Computed values

According to DD-r2SCANH with spin-orbit coupling, tetragonal ScBi₂O₄I in P4/mmm has an excess of the smallest direct bandgap over the fundamental bandgap at the DD-r2SCANH level of 0.30 eV.